DFT results

[r2SCAN+rVV10] one Fe atom on free-standing monolayer 1H-WSe2 with two neighbouring empty Se columns, where it lands: Bader effective charge of Fe, positive for electron loss = 0.31 e, m_Hirshfeld(Fe) = 3.11 μ_B, total magnetic moment = 4 μ_B, d_min(Fe–W) = 2.50 Å, d_min(Fe–Se) = 2.60 Å
[r2SCAN+rVV10] one Fe atom on free-standing monolayer h-BN with a Stone-Wales defect, where it lands from below (remark: the atom heals the defect): Bader effective charge of Fe, positive for electron loss = 0.25 e, m_Hirshfeld(Fe) = 3.72 μ_B, total magnetic moment = 4 μ_B, d_min(Fe–B) = 2.10 Å